corundum (aluminum oxide), complex of a Mg-for-Al substitution and Cu at an interstitial site, charge -1, spin 1/2, about C3 symmetry, nucleus: O with 4 Al at 1.92 to 2.05 Å and 1 Cu at 2.18 Å, 3.9 Å from the atom with the most spin, mean of 3 alike
functional: DD-PBE0 on HSE06 geometries
remark: this charge is never the stable one
isotropic ¹⁷O hyperfine constant A$_{iso}$: -4.53 MHz
electron–nuclear dipolar coupling constant T for ¹⁷O (A∥ = A$_{iso}$ + 2T): -0.79 MHz
nuclear quadrupole coupling constant of ¹⁷O: 1.81 MHz
net spin within the atom's Voronoi cell: 0.003 electrons

HfZrO4 (Pc), Y on Hf's site next to interstitial H, polar orthorhombic phase, Hf and Zr in alternate (001) planes, charge +1, spin 1/2, about C1 symmetry, nucleus: O with 2 Zr at 2.08 to 2.15 Å, 1 Hf at 2.17 Å and 1 Y at 3.06 Å, 2.74 Å from the atom with the most spin
functional: hybrid DFT (HSE06)
isotropic ¹⁷O hyperfine constant A$_{iso}$: -7.09 MHz
electron–nuclear dipolar coupling constant T for ¹⁷O (A∥ = A$_{iso}$ + 2T): -7.33 MHz
nuclear quadrupole coupling constant of ¹⁷O: 0.68 MHz
EFG asymmetry (V$_{xx}$ − V$_{yy}$)/V$_{zz}$: 0.86
net spin within the atom's Voronoi cell: 0.041 electrons
s-orbital spin population in the atom's PAW sphere: 0.001 electrons

monoclinic HfO2 (P21/c), Y on Hf's site next to interstitial Cu, charge -1, spin 1/2, about C1 symmetry, nucleus: O with 1 Cu at 1.97 Å and 3 Hf at 2.12 to 2.16 Å, 1.97 Å from the atom with the most spin
functional: DD-PBE0 on HSE06 geometries
remark: this charge is never the stable one
isotropic ¹⁷O hyperfine constant A$_{iso}$: -29.9 MHz
electron–nuclear dipolar coupling constant T for ¹⁷O (A∥ = A$_{iso}$ + 2T): -12.1 MHz
nuclear quadrupole coupling constant of ¹⁷O: -1.67 MHz
net spin within the atom's Voronoi cell: 0.073 electrons

tetragonal hafnium silicate (I4$_1$/amd), complex of a B-for-Si substitution and a P-for-Si substitution, charge -1, spin 1/2, about C1 symmetry, nucleus: O with 1 P at 1.60 Å and 2 Hf at 2.21 to 2.27 Å, 1.6 Å from the atom with the most spin
functional: DD-PBE0 on HSE06 geometries
remark: this charge is never the stable one
isotropic ¹⁷O hyperfine constant A$_{iso}$: -20.5 MHz
electron–nuclear dipolar coupling constant T for ¹⁷O (A∥ = A$_{iso}$ + 2T): -4.61 MHz
nuclear quadrupole coupling constant of ¹⁷O: -5.97 MHz
net spin within the atom's Voronoi cell: 0.028 electrons

B4 zinc oxide, Ir-for-Zn substitution, charge +2, spin 1/2, about Cs symmetry, nucleus: O with 1 Ir at 1.94 Å and 3 Zn at 2.01 to 2.10 Å, 1.94 Å from the atom with the most spin, mean of 2 alike
functional: r2SCAN on HSE06 geometries
remark: sensitive to the k-mesh; in a test radical the isotropic part was over 25% off the all-electron value
isotropic ¹⁷O hyperfine constant A$_{iso}$: -38.7 MHz
electron–nuclear dipolar coupling constant T for ¹⁷O (A∥ = A$_{iso}$ + 2T): -20.0 MHz

beta-gallium(III) oxide (C2/m), complex of a Be-for-Ga substitution and a Li-for-Ga substitution, charge -2, spin 1/2, on the Ga site with 4 O at a mean 1.84 Å and the Ga site with 6 O at a mean 2.00 Å, about C1 symmetry, nucleus: O with 1 Be at 1.66 Å and 2 Ga at 1.93 Å, 2.6 Å from the atom with the most spin
functional: DD-PBE0 on HSE06 geometries
isotropic ¹⁷O hyperfine constant A$_{iso}$: -6.37 MHz
electron–nuclear dipolar coupling constant T for ¹⁷O (A∥ = A$_{iso}$ + 2T): -7.24 MHz
nuclear quadrupole coupling constant of ¹⁷O: 4.77 MHz
net spin within the atom's Voronoi cell: 0.039 electrons

cubic Y2O3 (Ia-3), Ge on Y's site next to a vacancy of O, charge 0, spin 1/2, on the Y site with 6 O at a mean 2.28 Å, about C1 symmetry, nucleus: O with 3 Y at 2.14 to 2.23 Å, 3.0 Å from the atom with the most spin
functional: r2SCAN on HSE06 geometries
remark: this charge is never the stable one; in a test radical the isotropic part was over 25% off the all-electron value
isotropic ¹⁷O hyperfine constant A$_{iso}$: -34.4 MHz
electron–nuclear dipolar coupling constant T for ¹⁷O (A∥ = A$_{iso}$ + 2T): -6.27 MHz

baddeleyite (zirconium dioxide), Rh-for-Zr substitution, charge 0, spin 1/2, about C1 symmetry, nucleus: O with 1 Rh at 1.90 Å and 2 Zr at 2.10 to 2.19 Å, 1.9 Å from the atom with the most spin
functional: DD-PBE0 on HSE06 geometries
isotropic ¹⁷O hyperfine constant A$_{iso}$: -11.0 MHz
electron–nuclear dipolar coupling constant T for ¹⁷O (A∥ = A$_{iso}$ + 2T): -23.0 MHz
nuclear quadrupole coupling constant of ¹⁷O: -5.32 MHz
net spin within the atom's Voronoi cell: 0.136 electrons